Within HSE, chalcopyrite As$_2$GeZn is found to have a calculated band-gap energy of 1.12 eV. When it is measured, the band gap is 1.15 eV (chalcopyrite, 300 K).
ordered Ge$_{0.25}$Si$_{0.75}$O$_2$ (space group P$\bar{4}$, No. 81) was studied in HSE, where its calculated band-gap energy equals 7.02 eV.
Within HSE06+D3, As$_{11}$AuBr$_{12}$S$_{12}$ (space group P1, No. 1) is found to have a calculated band-gap energy of 1.13 eV.
GeIn$_2$MgN$_4$ (space group I$\bar{4}$2m, No. 121) was studied in r²SCAN, where its calculated band-gap energy equals 1.24 eV.
O$_{12}$SbW$_2$Y$_3$ (space group P2, No. 3) was studied in DD-r2SCANH with spin-orbit coupling, where its calculated band-gap energy equals 3.17 eV.
Zn3Al2GeSe8 (space group P-4) was studied in HSE, where its calculated band-gap energy equals 2.14 eV.
MoO$_8$V$_2$ (space group Pmn2$_1$, No. 31) was studied in r2SCAN+U, where its calculated band-gap energy equals 1.07 eV.
Ag$_3$Pt (space group P6$_3$/mmc, No. 194) was studied in r²SCAN, where its calculated band-gap energy equals 0.00 eV.